At the ωB97M-V/SMD//B3LYP-D4 level, the intermediate in the aqueous oxidation of the Ge-Si bond of Ge(OH)3-SiH3 (a cluster model of SiGe) by ClO⁻ (3 further explicit waters, etchant at 1 mol/L, multistep oxidation; at this point: with the bond whole) shows a Wiberg bond order (WBO) of the germanium–silicon bond to the leaving group of 0.76, an IAO net charge q(Ge) of the central atom of 1.24 e and a q_IAO(leaving Si) of 0.58 e.
At the ωB97M-V/SMD//B3LYP-D4 level, the second transition state in the aqueous cleavage of the Ge-Si bond of Ge(OH)3-SiH3 (a cluster model of SiGe) by F⁻ with NH4⁺ (3 further explicit waters, etchant at 1 mol/L, its parts already together, associative path; at this point: Ge-Si breaks and H transfer) shows a Wiberg bond order (WBO) of the germanium–silicon bond to the leaving group of 0.09, an IAO net charge q(Ge) of the central atom of 1.81 e and a q_IAO(leaving Si) of -0.25 e.
According to ωB97M-V/SMD//B3LYP-D4, the first intermediate in the aqueous cleavage of the Ge-Si bond of Ge(SiH3)(OH)F-SiH3 (a cluster model of SiGe) by HF (3 further explicit waters, etchant at 1 mol/L, associative path; at this point: adduct) has a Wiberg bond order (WBO) of the germanium–silicon bond to the leaving group of 0.94, an IAO net charge q(Ge) of the central atom of 0.93 e and a q_IAO(leaving Si) of 0.41 e.
According to ωB97M-V/SMD//B3LYP-D4, intermediate, acid hydrolysis of Ge-Si in GeH(OH)2-SiH3 by H3O⁺ (aq), SiGe cluster model (3 further explicit waters, etchant at 1 mol/L, dissociative path; at this point: with the bond broken and nothing in its place) has a Wiberg bond order (WBO) of the germanium–silicon bond to the leaving group of 0.10, an IAO net charge q(Ge) of the central atom of 1.47 e and a q_IAO(leaving Si) of 0.76 e.
According to ωB97M-V/SMD//B3LYP-D4, the first intermediate in the aqueous cleavage of the Ge-Si bond of Ge(OH)2-Si on an edge of a ten-atom cage cut from silicon and capped with H, as on a (100) face, with Si elsewhere (a cluster model of SiGe) by OH⁻ (3 further explicit waters, etchant at 1 mol/L, associative path; at this point: adduct) has a Wiberg bond order (WBO) of the germanium–silicon bond to the leaving group of 0.91, an IAO net charge q(Ge) of the central atom of 0.91 e and a q_IAO(leaving Si) of 0.03 e.